Calculated properties

Within binary-encounter-Bethe (BEB) theory on G0W0 levels//ωB97X-D3(BJ), gaseous SbH(NEtMe)2 (name: bis(ethylmethylamido)hydridoantimony) (remark: this method missed its lab check) is found to have a maximum total electron-impact ionization cross section of 28.5 Å². A Na-for-Ca substitution next to an Y-for-Ca substitution in cubic calcium difluoride (charge 0, atom: Na with 8 F at 2.37 to 2.52 Å, part of the defect) was studied in HSE06 ΔSCF on r2SCAN geometries (remark: such values missed their lab check, which had only other elements), where its Na 1s core-level binding energy shift relative to substitutional Na on the Ca site in charge state -1 equals 0.51 eV. a Si dangling bond (backed by one Ge, one O and one Si) with added NH2 near the interface of HfO2/SiO2 on Si0.5Ge0.5(001) strained to Si (d = 0.6 Å into Si0.5Ge0.5, measured from interface 1 (SiO2 on the upper (001) face of Si0.5Ge0.5)) was studied in HSE06 (remark: one site in one model; shallow levels aren't counted; a lower structure may be missing), where its stable charge state q for EF anywhere in the Si0.5Ge0.5 band gap equals 0.00 e. A La-for-Hf substitution next to a Cu interstitial defect in monoclinic hafnium(IV) oxide (charge +1, spin 1/2, about C1 symmetry, nucleus: O with 1 Cu at 1.91 Å, 2 Hf at 2.14 to 2.15 Å and 1 La at 2.42 Å, 1.91 Å from the atom with the most spin) was studied in PBEsol on HSE06 geometries, where its ¹⁷O isotropic hyperfine coupling constant equals -23.3 MHz, its anisotropic part b of the ¹⁷O hyperfine interaction (A∥ = a_iso + 2b) equals -18.6 MHz and its ∫(ρ↑ − ρ↓) dV over the atom's Voronoi cell equals 0.112 electrons. Within HSE06, a Si dangling bond (backed by three Si, a centre of the Pb family) near the interface of Si(110)/SiO2/HfO2 system (0.6 Å into the Si from interface 4, the lower (110) face of Si against SiO2, total charge 0, reaction: Si• + H2 → Si-H + H) (remark: one path at one site in one model; the released atom ends up bonded, not free; this method missed its lab check) is found to have an energy change from the isolated neutral dangling bond and gaseous H2 to the initial state of 0.07 eV, a transition-state energy, ETS, with the bare neutral dangling bond and H2 in the gas phase as the energy zero of 1.02 eV and a final-state energy relative to the isolated neutral dangling bond and gas-phase H2 of 0.08 eV. Within CCSD(T)//ωB97X-D3(BJ), the gas-phase dissociative electron attachment e⁻ + AlCl2(OPh) → AlCl2 + OPh⁻ (remark: not checked against measurements) is found to have a 0 K thermochemical limit for the reaction of 1.94 eV. Within HSE06 on r2SCAN geometries, an In atom (neighbours O at 2.08, 2.09, 2.11, 2.12 and 2.30 Å; nearest metal Zn at 3.08 Å; 4.62 Å from the defect) at an O vacancy holding one H (charge 0; as H on metal; the missing O was bonded to 1 In, 1 Ga and 1 Zn; nearest metals Ga at 1.7 Å, Zn at 2.2 Å, In at 2.3 Å, Ga at 2.8 Å and Ga at 3.3 Å) in low-density a-InGaZnO4 (ρ = 5.53 g/cm³) (remark: a learned potential made the glass; it may ionize in a larger cell; this form is never the stable one in HSE06) is found to have a site-projected s spin magnetisation (PAW sphere) of 0.006 electrons, a p-electron spin moment of the atom within its PAW sphere of 0.001 electrons and a d spin density integrated over the atom's PAW sphere of 0.000 electrons. Within HSE06, B at a substitutional site next to Sn at a substitutional site in carbon (Fd-3m, no. 227) (charge 0, spin 1/2, about C3v symmetry, nucleus: C with 3 C at 1.50 to 1.51 Å and 1 Sn at 1.89 Å, 3.16 Å from the atom with the most spin, mean of 3 alike) is found to have an A_iso(¹³C) of 5.15 MHz, a ¹³C anisotropic hyperfine parameter b (A∥ = a + 2b) of 3.92 MHz, a ∫(ρ↑ − ρ↓) dV over the atom's Voronoi cell of 0.029 electrons, a l = 0 projected spin population in the atom's PAW sphere of 0.001 electrons and an atomic p spin population ρp (PAW sphere) of 0.018 electrons. Be diffusion by exchange with a vacancy in AlTi2N (P63/mmc, no. 194) (occupying the Al lattice site, associated with a missing Al atom) was studied in PBEsol on r2SCAN geometries (remark: the same calculation in r2SCAN missed its lab check), where its activation energy for diffusion with a frozen-in vacancy concentration equals 0.83 eV. Within harmonic transition-state theory on rev-vdW-DF2, the reaction Al(hfac)(CH3)2* → Al(CH3)2* + hfac* on Cu(111) (hfac: hexafluoroacetylacetonate) (remark: this method missed its lab check on barriers; only an estimate, as no saddle converged) is found to have a log₁₀ of the forward rate constant kf (s⁻¹) at 200 °C of -3.4, a log₁₀ of the forward rate constant kf (s⁻¹) at 300 °C of -0.6, a log₁₀ of the forward rate constant kf (s⁻¹) at 400 °C of 1.3, a log10 of the reverse rate coefficient in s⁻¹ per surface site at 300 °C, for unit coverages of the reacting species of 8.5 and a reactive sticking coefficient at 300 °C (log10) of -13.4. Within HSE06, Li on Ga's site next to S on O's site in β-Ga2O3 (C2/m) (charge +1, spin 1/2, on the Ga site with 4 O at a mean 1.84 Å and the O site with 3 Ga at a mean 1.91 Å, about C1 symmetry, nucleus: O with 3 Ga at 1.84 to 1.97 Å, 2.78 Å from the atom with the most spin) (remark: this charge is never the stable one) is found to have a ¹⁷O isotropic hyperfine coupling constant of -34.1 MHz, an anisotropic part b of the ¹⁷O hyperfine interaction (A∥ = a_iso + 2b) of -12.5 MHz, a ¹⁷O quadrupole coupling constant of 4.21 MHz, a nuclear quadrupole coupling asymmetry η of 0.62, a ∫(ρ↑ − ρ↓) dV over the atom's Voronoi cell of 0.077 electrons and a l = 0 projected spin population in the atom's PAW sphere of 0.004 electrons. atomic Al adsorbed on Ru(0001) precovered with 13.2 Al per nm² (1.59 nm² cell) was studied in optB88-vdW//rev-vdW-DF2 (remark: the same calculation in rev-vdW-DF2 missed its lab check on clean surfaces; the surface itself rearranges; the search may have missed a lower arrangement of the layer; the clean surface's cell may differ in width), where its shift in adsorption energy vs. the clean surface (positive if weaker) equals 0.31 eV. An O atom (neighbours Ga at 1.87 Å (which has 4 O), Ga at 1.88 Å (4 O), In at 2.07 Å (4 O)) in amorphous indium gallium zinc oxide with an atomic ratio of In:Ga:Zn = 10:1:1 (non-defective cell, melt-quench realization 6) was studied in LAK ΔSCF on r2SCAN geometries (remark: not checked against measurements; a learned potential made the glass), where its O 1s chemical shift in binding energy, referenced to the average of all O sites in the defect-free film equals 1.25 eV. Within LC-ωPBE-D3(BJ)/SMD//B3LYP-D4, the aqueous cleavage of the Si-Ge bond of Si(OH)2-Ge on an edge of a ten-atom cage cut from silicon and capped with H, as on a (100) face, with Si elsewhere (a cluster model of SiGe) by HF2⁻ (3 further explicit waters, etchant at 1 mol/L, associative path) (remark: this method missed its lab check; ωB97M-V's barriers for Ge and SiGe are far above those from measured etch rates) is found to have a Gibbs energy of activation at 25 °C taken as the largest increase from the reactants or any preceding minimum of 52.4 kJ mol⁻¹ and a log10 of the Eyring rate constant per bond (s⁻¹) at 25 °C and 1 M etchant of 3.6. the reaction Si3H8* → SiH3SiH2* + SiH3* on Si-terminated TaSi2(10-12) precovered with 7.9 CH3 per nm² (1.53 nm² cell) was studied in rev-vdW-DF2 (remark: this method missed its lab check on clean surfaces' barriers; the surface itself rearranges; the layer rearranges into a higher form than its reference, and a lower one may exist; an adsorbed state may be short-lived; the layer has a lower arrangement that the search missed; counts from the reactant's rearranged layer; the top may be too high, as its layer is in a higher form than the reactant's; further bonds break past the saddle), where its reverse activation energy relative to the separately adsorbed products equals 2.11 eV. An In atom (in C2H6In; bonded to 2 C, and to Si of the surface) of the adsorbed product of the step Si-H* + InMe3 → Si-InMe2* + CH4 on Si0.5Ge0.5(100)-(2×1), with one H on each dimer atom (coverage 0.82 per nm²) was studied in PBEsol ΔSCF on r2SCAN+rVV10 geometries (remark: not checked against measurements; one random arrangement of the alloy; the product may have lower forms), where its core-level shift (CLS) of In 3d5/2 relative to indium coordinated by 3 C in a free trimethylindium molecule equals -1.42 eV. An O atom (bonded to 1 In and 3 Zn; 3.86 Å from the defect) at interstitial H (charge -1; as a hydroxyl; nearest metals In at 2.4 Å, In at 2.5 Å, Zn at 2.6 Å, In at 2.7 Å and In at 2.8 Å) in amorphous ternary oxide containing indium and zinc in a mole ratio of 2 to 1 was studied in r2SCAN (remark: not checked against measurements; a learned potential made the glass; it may ionize in a larger cell; metals trap two of the electrons, and in HSE06 such forms are almost never as stable as charge +1; includes a lasting rearrangement of the glass; without the cell's charged background, about 0.2 eV higher per unit of positive charge; with the core hole its sign may differ), where its O 1s binding energy shift without final-state effects, relative to the O average in the defect-free film equals -0.45 eV and its O 1s binding energy shift in the initial-state approximation, relative to the same atom without the defect equals 0.10 eV. Ga on Al's site near the interface of amorphous Al2O3 on amorphous In3GaZn2O8 (1.7 Å into the amorphous Al2O3 from interface 1, at a site bonded to 4 O, Fermi level at the VBM of amorphous In3GaZn2O8, against α-Ga and fcc Al) was studied in HSE06 (remark: one site in one model; a hybrid's energy for a metal is a doubtful reference; not checked against measurements), where its formation energy (q = 0) equals 2.92 eV. Pt thermal ALD on Pt(111) with Pt(acac)2 as precursor, O2 as first co-reactant and CH3OH as second co-reactant (doses: 10 Pa for 2 s then 100 Pa for 10 s then 100 Pa for 10 s, with 5 s purges, acac: acetylacetonate) was studied in a mean-field microkinetic model on RPBE//rev-vdW-DF2 (worse than guessing on published processes) (remark: this model missed its lab check; depends on steps whose barriers are unknown; the model has no sink for the precursor's carbon, so any that stays limits growth; etching; that may be false, as this functional puts deposition too far uphill; etching may be this functional's error), where its net areal density of Pt atoms added per cycle at 300 °C equals -0.25 atoms/nm² and its net areal density of Pt atoms added per cycle at 400 °C equals -3.1 atoms/nm². The recoil ejection of Cl from the surface of pristine Al(110) after an uptake of 2.2 Cl atoms nm⁻² (0.90 nm² slab at 0 K, outermost Cl with 1 bond to substrate Al, launched at 5.266 eV along the outward normal, single run) was studied in r2SCAN molecular dynamics, where its net potential-energy increase ΔEp after 9.96 fs equals 0.79 eV, its net potential-energy increase ΔEp after 21.62 fs equals 1.75 eV, its net potential-energy increase ΔEp after 35.15 fs equals 2.51 eV, its net potential-energy increase ΔEp after 48.12 fs equals 3.03 eV, its net potential-energy increase ΔEp after 65.86 fs equals 3.56 eV and its net potential-energy increase ΔEp after 82.27 fs equals 3.87 eV. Within rev-vdW-DF2, Ni overlayer of adatoms on Al-terminated NiAl(100) (periodic surface cell of 1.0 square nanometres) (remark: not checked against measurements) is found to have a ΔEf per adsorbate at 1.0 nm^-2 vs. Ni(s), mean of -0.21 eV, a ΔEf per adsorbate at 10.0 nm^-2 vs. Ni(s), mean of -0.29 eV, a ΔEf per adsorbate at 12.1 nm^-2 vs. Ni(s), mean of -0.27 eV and a ΔEf per adsorbate at 23.1 nm^-2 vs. Ni(s), mean of -0.02 eV. The reaction SiH3Cl(g) → SiH2Cl* + H* (dissociative adsorption) at two top atoms that face each other across a trough (bare Si and bare Si) on otherwise H-terminated Si(110) (1.25 nm² simulation cell) was studied in r2SCAN+rVV10 (remark: not checked against measurements), where its E_ads of the unreacted molecule (negative = bound) equals -0.24 eV and its reaction energy from separated reactants to product equals -2.42 eV. Within HSE06, a Sc-for-Sn substitution in rutile tin(IV) oxide (P42/mnm, no. 136) (charge-state-specific ground-state geometry) (remark: the supercell may bias an open shell's anisotropy; not checked against measurements) is found to have a formation energy shift per percent of tensile biaxial (001) strain, q = +1, at EF = EV of -66 meV/% and a strain derivative of the defect formation energy under uniaxial tension along [100], charge state +1, Fermi level at the VBM of -14 meV/%. Within r2SCAN+rVV10, Ge-doped wurtzite ZnO with Ge on 2.08% of cation sites and charge-compensating vacancies on 2.08% of cation sites (no applied stress, one SQS realization with cell contents Zn46GeO48) is found to have an average AIM (Bader) charge of Zn of 1.29 e, an average AIM (Bader) charge of Ge of 2.43 e and an average AIM (Bader) charge of O of -1.29 e. Within rev-vdW-DF2, the reaction Ir(hfac)(CO)2* + O* → Ir(CO)2* + CF3C(O)2CHC(CF3)O* on Ir(211) precovered with 5.5 O per nm² (1.82 nm² cell, hfac: hexafluoroacetylacetonate) (remark: this method missed its lab check on clean surfaces' barriers; the layer rearranges into a higher form than its reference, and a lower one may exist; the barrier may be too high, as the path starts above the reactants' lowest state; the search may have missed a lower arrangement of the layer; the barrier may be too low, as DFT didn't follow the whole path; DFT didn't follow the whole path) is found to have an activation barrier with respect to the separately adsorbed reactants of 1.27 eV. Within LAK ΔSCF on r2SCAN geometries, an In atom (with a share of the trapped electrons; neighbours O at 2.20, 2.20, 2.25, 2.29 and 2.37 Å; nearest metal In at 2.78 Å; 3.38 Å from the defect) at interstitial H (charge -1; as a hydroxyl; nearest metals In at 2.4 Å, Ga at 2.5 Å, In at 2.8 Å, In at 2.8 Å and In at 3.2 Å) in amorphous indium gallium zinc oxide with an atomic ratio of In:Ga:Zn = 2:1:1 (remark: not checked against measurements; a learned potential made the glass; it may ionize in a larger cell; metals trap two of the electrons, and in HSE06 such forms are almost never as stable as charge +1; includes a lasting rearrangement of the glass; without the cell's charged background, about 0.2 eV higher per unit of positive charge) is found to have an In 3d chemical shift in binding energy, referenced to the average of all In sites in the defect-free film of -0.75 eV. Within DD-PBE0 on HSE06 geometries, a B-for-Si substitution next to a Ti-for-Si substitution in β-trisilicon tetranitride (P63/m, no. 176) (Q = 0, S = 1/2, point group ~Cs) is found to have a net spin magnetization summed over all B sites of -0.01 electrons, a net spin magnetization summed over all N sites of 1.02 electrons, a net spin magnetization summed over all Si sites of 0.01 electrons and a net spin magnetization summed over all Ti sites of -0.01 electrons. Within r2SCAN+rVV10, the etch step (*O)3Si(NH2) + HF(g) → (*O)2SiF(NH2) + *OH (HF breaking the Si-O back bond) on α-cristobalite SiO2(101) with 4.9 × 10¹⁴ NH2 cm⁻² (lateral cell size: 1.63 nm²) (remark: this method missed its lab check on barriers; a higher saddle may lie on the way; the saddle covers only a later part of the step; the saddle covers only part of the step; the surface is metastable, as it has a lower form) is found to have an Ea (reverse) of 0.60 eV. Within DD-PBE0 on HSE06 geometries, a Be-for-Si substitution in zinc blende carborundum (3C polytype, charge 0, spin 1, about C2v symmetry) is found to have a net spin magnetization summed over all Be sites of 0.13 electrons, a net spin magnetization summed over all C sites of 1.77 electrons and a net spin magnetization summed over all Si sites of 0.10 electrons. Within rev-vdW-DF2, cleavage of AlH2Br* into AlH2* + Br* on a D0₂₃ ZrAl3(110) slab terminated by Al (remark: this method missed its lab check) is found to have an activation energy from the adsorbed reactant of 0.21 eV and an ETS relative to the gas-phase reactant of -1.99 eV. Sc-doped AlN (P63mc, 2.78% of Al sites substituted, 1.3×10²¹ cm⁻³) (r2SCAN cell size and shape kept as before doping, periodically spaced neutral dopants, local point group 3m) was studied in r2SCAN (remark: not checked against measurements), where its average bond length around Sc equals 2.045 Å, its d_min(Sc–NN) equals 2.034 Å, its longest Sc nearest-neighbor bond length equals 2.077 Å, its Sc displacement from the substitutional site equals 0.05 Å and its average distance from the original host atom to its nearest neighbors before substitution equals 1.891 Å. Within PBEsol on r2SCAN geometries, Bi migration by the vacancy mechanism in NbC (Fm-3m) (on C's site, paired with a vacancy of C) (remark: the same calculation in r2SCAN missed its lab check; the ideal crystal is unstable in this method) is found to have an activation energy for diffusion with a frozen-in vacancy concentration of 3.48 eV.